Computed values

Q: What does HSE06@PBE give for BaPbAsBr in Pmm2 (on the lattice of BaPbAsI)?
A: The theoretical bandgap is 0.62 eV.

Task: estimate the PET-OMat-S (machine-learned potential) result for GdYPt2Sb2 in R3m.
Answer: atomic volume 24.4 Å^3/atom